crystal & case & method & remark & quadrupole coupling C_Q of ¹⁷O [MHz] \\
\hline
amorphous InGaZnO4 (a-InGaZnO4) & O atom (bonded to 2 In and 2 Zn; 3.70 Å from the defect) at interstitial H (charge +1; as a hydroxyl; nearest metals Ga at 2.3 Å, In at 2.6 Å, Ga at 2.6 Å, Zn at 2.7 Å and Ga at 2.9 Å) & HSE06 on r²SCAN geometries & such values missed their lab check; a learned potential made the glass & -3.38 \\